Calculated properties

According to HSE06 on r2SCAN geometries, an In atom (bonded to 6 O; 3.09 Å from the defect) at an O vacancy holding one H (charge -1; as H on metal; the missing O was bonded to 3 In and 1 Zn; nearest metals Zn at 1.6 Å, In at 1.9 Å, In at 2.4 Å, In at 2.4 Å and Ga at 3.5 Å) in InGaZnO<sub>4</sub> (amorphous) (remark: such values missed their lab check, which had only other elements; a learned potential made the glass; metals trap two of the electrons, and in HSE06 such forms are almost never as stable as charge +1) has a ¹¹⁵In C_Q of 293 MHz.